Calculated properties

We ran HISS+SOC on a sheet of TlGeF2Br in P21/m (3 layers) and found that its ionization energy is 6.7 eV.
When a neutral Rh-on-Sn antisite (7-fold site) in Rh3Sn7 in Im-3m (40-atom cell) is calculated with OFR2, the near-Fermi-level density of states (DOS, window half-width ≈ 0.4 eV) is 0.394 states/eV per atom.
We ran HSE06 on the (010) surface plane of Al2CuGaIr2Ti3 in Amm2 (12.4 Å thin film) (remark: doubtful: it includes the strain energy of another functional's geometry) and found that its surface energy σ is 2.6 J/m^2.
We ran HSE06 on As3GeLa2Pd4 in P-4m2 and found that its near-Fermi-level density of states (DOS, window half-width ≈ 0.4 eV) is 0.334 states/eV per atom.